r2SCAN+rVV10 gives elpasolite GdLiCs$_{2}$Br$_{6}$ a cesium electric field gradient (V$_{zz}$) of 0.00 ×10²¹ V/m², a lithium electric field gradient (V$_{zz}$) of 0.00 ×10²¹ V/m², a gadolinium electric field gradient (V$_{zz}$) of 0.00 ×10²¹ V/m², a bromine electric field gradient (V$_{zz}$) of 8.85 ×10²¹ V/m², a η$_{Q}$(Br) of 0.00 and a Br quadrupolar coupling constant C$_{Q}$ (absolute value) of 66.0 MHz.